DFT results

[DFT-r2SCAN] HgSc2Tl (Fm-3m): volume per atom = 22.2 A^3/atom
[DFT-r2SCAN] ordered Zr3In0.75Ga0.25 (P4/mmm): distance between the nearest zirconium and gallium atoms = 3.06 Å, nearest-neighbour Zr–Zr distance = 3.06 Å, distance between the nearest zirconium and indium atoms = 3.14 Å
[DFT-r2SCAN] GaMgSn2 (P4/mmm): volume per atom = 23.1 A^3/atom
[DFT-r2SCAN] CaNiSi2 (Cmcm): Ni 3d orbital occupancy per atom = 8.9, Ni 3d-band center vs. E_F (occupied states) = -2.42 eV, Si 3p orbital occupancy per atom = 3.2, Si 3p-band center vs. E_F (occupied states) = -3.33 eV
[DFT-r2SCAN] Nb2Ru3V (P4/mmm): calculated band gap = 0.00 eV
[DFT-r2SCAN] BiIn7Sn4 (C2/m): Sn 5p orbital occupancy per atom = 2.4, Sn 5p-band center vs. E_F (occupied states) = -2.77 eV, Bi 6s orbital occupancy per atom = 1.7, Bi 6s-band center vs. E_F (occupied states) = -10.77 eV, Bi 6p orbital occupancy per atom = 3.1, Bi 6p-band center vs. E_F (occupied states) = -2.75 eV
[DFT-r2SCAN] Hf2Nb2Pd (I4/mmm): nearest-neighbour Nb–Nb distance = 2.81 Å, distance between the nearest hafnium and palladium atoms = 2.89 Å
[DFT-r2SCAN] Co2Ga5Y (Immm): Ga 4p orbital occupancy per atom = 2.2, Ga 4p-band center vs. E_F (occupied states) = -3.83 eV
[r²SCAN+rVV10] La12Co5Rh (C2/m): magnetic moment = 0.05 μB/atom
[DFT-r2SCAN] AcAs2Li2Na (P-3m1): avg. Bader vol. (Na) = 9.2 Å3, avg. Bader vol. (Li) = 3.9 Å3, avg. Bader vol. (Ac) = 27.1 Å3, avg. Bader vol. (As) = 43.4 Å3
[DFT-HSE06] CoCuF6Zn (C2/c): calculated band gap = 3.33 eV
[DFT-r2SCAN] Ba6Pd3Rh (P21/c): ρ × λ (worst axis) = 57.2 ×10⁻¹⁶ Ω m²